First-principles data

the gas-phase dissociative electron attachment e⁻ + SiF(OH) → Si(OH) + F⁻
functional: CCSD(T)//ωB97X-D3(BJ)
remark: not checked against measurements
thermodynamic threshold energy at 0 K: 3.19 eV

Ni2ZrSn in Fm-3m, r2SCAN structure
functional: DFT-r2SCAN
Fermi velocity averaged over the Fermi surface: 4.46 ×10⁵ m/s

bare W(110), TaCl5 adsorbed on a full inhibitor layer of butanethiol (bound by BuSH → C4H9* + S* + ½ H2; 2.7 per nm²), 1.48 nm² cell
functional: r2SCAN+rVV10
remark: it binds more strongly between the inhibitors
smallest separation between an Ta atom of the molecule and an H atom of an inhibitor: 3.17 Å
precursor Ta height above the top non-hydrogen atom of the undisturbed layer: 1.6 Å
net molecular charge in the adsorbed state (Bader partitioning): -0.37 e

bare Ru(0001) versus methylated amorphous SiO2 (a model of SiOCH), with 2.8 Si-CH3 and 1.4 OH per nm², initial uptake of bis(ethylcyclopentadienyl)ruthenium after the inhibitor hexamethyldisilazane (100 Pa; a full layer wherever it stays), precursor at 10 Pa
functional: transition-state theory on rev-vdW-DF2//r2SCAN+rVV10 (no better than guessing on published processes)
remark: this method missed its lab check on sticking probabilities; first steps on ideal surfaces, not a film's selectivity; one patch of a glass that a learned potential made; the slab may have a lower form; this approach missed its lab check on selectivity; uptake on Ru(0001) is rough
log10[uptake rate on Ru(0001) / uptake rate on SiOCH] at 150 °C: 21.5
log10[uptake rate on Ru(0001) / uptake rate on SiOCH] at 250 °C: 16.2
log10[uptake rate on Ru(0001) / uptake rate on SiOCH] at 350 °C: 12.8

clean Cu(111), reaction [C4H9O3P]H* + RuCp2 → [C4H9O3P]Ru(C5H5)* + CpH (RuCp2 = bis(cyclopentadienyl)ruthenium) at a full inhibitor layer of butylphosphonic acid (bound by BuPO3H2 → PC4H10O3* + ½ H2; 5.4 per nm²), surface cell area 1.48 nm², p = 10 Pa
functional: transition-state theory on optB88-vdW//r2SCAN+rVV10
remark: not checked against measurements; from a constrained structure, not a true saddle; with estimated vibrations
base-10 logarithm of the unimolecular rate constant from the adsorbed state in s⁻¹ at 250 °C: -44.3

Ruddlesden-Popper phase Ca3Ti2O7, (001) film at +2% biaxial strain, space group Cmc21
functional: r2SCAN+rVV10
remark: not checked against measurements
fractional contribution of oxygen to the valence band edge: 0.96
Ti contribution to the conduction band minimum: 0.90
O contribution to the conduction band minimum: 0.07

amorphous InGaZnO4 quenched at 270 K/ps, O atom (bonded to 1 In, 1 Ga and 1 Zn; 3.21 Å from the defect) at an O vacancy holding one H (charge -1; as H on metal; the missing O was bonded to 1 In, 1 Ga and 2 Zn; nearest metals Ga at 1.9 Å, In at 2.2 Å, Zn at 2.2 Å, Zn at 2.7 Å and Zn at 3.6 Å)
functional: DFT-r2SCAN
remark: not checked against measurements; a learned potential made the glass; it may ionize in a larger cell; metals trap two of the electrons, and in HSE06 such forms are almost never as stable as charge +1; without the cell's charged background, about 0.2 eV higher per unit of positive charge; with the core hole its sign may differ
O 1s BE shift (initial state only) vs. mean O BE of the defect-free film: -0.46 eV
change in the atom's initial-state O 1s binding energy on introducing the defect: -0.07 eV

monoclinic HfO2 in P21/c, La on Hf's site, net spin 2 μB at charge +1 and 1 μB at charge 0
functional: DD-r2SCAN + one-dimensional multiphonon theory with HSE06 coupling
remark: the same atoms are lower as another defect; the host also self-traps holes; from an extrapolated curve; near or past the s-wave limit, so it only shows fast capture; such values missed their lab check badly, and real capture can be far faster
direct multiphonon hole capture cross-section at 300 K, charge state 0: 6e-14 cm²